(101)-oriented alpha-cristobalite SiO₂ with 4.9 Q3 Si-OH surface sites per nm², band of the O-H stretch of OH bonded to Hf (the highest in wavenumber of 3 such; one mode per cell) at the reacting site before the step Hf-O-H* + Hf(NMe2)4 → Hf-O-Hf(NMe2)3* + HNMe2 (earlier: HfCl4 binds at O-H and loses Cl as HCl, then H2O replaces the grafted group's Cl with OH, releasing HCl (three times)), cell area 1.6 nm² / r²SCAN+rVV10 / mean length of the bonds involved in the stretch 0.954 angstrom / longitudinal Cartesian force constant between the bonded atoms 53.3 eV/Å²